DFT results

| Formula | Symmetry | Theory | Result |
|---|---|---|---|
| Mn$_2$MgO$_4$ | I4$_1$/a, No. 88 | r2SCAN+U | manganese 3d occupation number per atom 4.9; Mn 3d-band center vs. VBM (occupied states) -3.87 eV; oxygen 2p occupation number per atom 5.2; O 2p-band center vs. VBM (occupied states) -3.78 eV |
| Zr$_3$HfC$_2$Se$_2$ | P3m1, No. 156 | r²SCAN | hyperbolic spectral bandwidth Δ(ħω) 0.00 eV; average interband dielectric loss factor ε″ over the 800–2500 nm band 31 |
| CsAl(NH2)4 | P4/n | r2SCAN+rVV10 | elastic tensor component C$_{16}$ 4.3 GPa |
| Ti$_3$ZrBa$_4$O$_{12}$ | R-3m, No. 166 | r²SCAN | EFG tensor eigenvalue V$_{zz}$ for Zr 0.76 ×10²¹ V/m²; Zr quadrupolar asymmetry parameter η$_Q$ 0.00; absolute value of eQV_zz/h at the zirconium nucleus 3.23 MHz; highest NQR transition frequency for Zr 0.970 MHz |
| CaNiSiO$_4$·H$_2$O | Cc, No. 9 | r2SCAN+U | minimum hydrogen–oxygen bond distance d$_{min}$ 0.99 Å; minimum silicon–oxygen bond distance d$_{min}$ 1.62 Å; minimum nickel–oxygen bond distance d$_{min}$ 1.95 Å; minimum calcium–oxygen bond distance d$_{min}$ 2.34 Å |
| C$_8$H$_{16}$HgMnN$_{12}$S$_8$ | I-4, No. 82 | r2SCAN+rVV10 shifted to the HSE06 gap | ordinary refractive index at 589 nm 2.00; refractive index n$_c$ at 589 nm 1.80 |
| Ru$_5$VTi$_4$ | P4/mmm, No. 123 | r²SCAN | G-modulus 115 GPa; Young's modulus of elasticity 297 GPa; Poisson's coefficient ν 0.29; calculated density 8.74 g/cm³; bulk modulus −V(∂P/∂V) 233 GPa; universal anisotropy 0.27 |
| LaNa$_2$SbS$_4$ | Imma, No. 74 | r²SCAN | electron m* (∥ a) 0.21 m0; electron m* (∥ c) 0.74 m0; m$_e$*[010] 0.87 m0 |